[PBEsol+SOC] L21 Fe2GaTi: net spin moment = 0.23 μB/atom
[rMS-RPBEl] BaPt4Pd8 in C2/m: DOS near E_F (about ±0.4 eV) = 1.193 states/eV per atom
[r²SCAN] CuSn2Sr (001) in #63, 4.5-Å-thick slab: surface energy per unit area = 0.75 J/m2
[LDA] AgCs2S4V in #70: calculated largest gap near E_F = 1.327 eV, calculated occupied-unoccupied gap = 1.327 eV
[r²SCAN] CuFeO3SSr2 (100) in #129, 9.6-Å-thick slab (remark: doubtful: a reported test of magnetic order or of stability may not show what is said of it): net spin moment = 0.62 μB/atom
[HSE06] P4Sn3 in #166: DOS near E_F (about ±0.4 eV) = 0.169 states/eV per atom
[PET-MAD-S 1.6 (machine-learned potential)] CaF6Ti (001) in #225, 16.5-Å-thick slab: surface energy per unit area = 0.35 J/m2
[PBEsol] CGe2Mn2Zr2 in #139, neutral carbon monovacancy, supercell size: 35 atoms: DOS near E_F (about ±0.4 eV) = 0.701 states/eV per atom, degree of spin polarisation around E_F = -2.81 %, M_tot per cell = 12.49 Bohr magnetons, largest local magnetic moment (spin contribution) = 1.382 Bohr magnetons
[optB88-vdW] AlGa3Pt2Sc2 in #8, neutral antisite scandium on the platinum sublattice (next to 1 Al, 5 Ga and 3 Sc), supercell size: 32 atoms: DOS near E_F (about ±0.4 eV) = 0.459 states/eV per atom
[r²SCAN] AlBa3O6Sc in #63: average distance between Sc and its 5 nearest neighbours = 2.095 angstrom
[TM] FeIr3 in Pm-3m, Sn substituting for Fe, 1 in 8 (remark: doubtful): DOS near E_F (about ±0.4 eV) = 1.021 states/eV per atom, M_tot per cell = 21.57 Bohr magnetons, largest local magnetic moment (spin contribution) = 2.783 Bohr magnetons
[WC] Ca3Ga5 in #11, germanium dopant on a gallium site (site 1 of 3), 1 in every 20 substituted: DOS near E_F (about ±0.4 eV) = 0.321 states/eV per atom
[r2SCAN+SOC] BiInS2 in #12 (remark: doubtful: it includes the strain energy of another functional's geometry): heat of formation = -0.54 eV atom⁻¹
[HSE06] Al2O6W in #162: calculated minimum direct energy gap = 4.316 eV
[HSE06] SrPd2Au4 in I4/mmm, (100) surface, 3.5 Å film: work function φ = 5.28 eV
[HSE06] Sc5ZrIn4 in P4/mmm, (110) surface, 9.3 Å film: DOS near E_F (about ±0.2 eV) = 0.521 states/eV per atom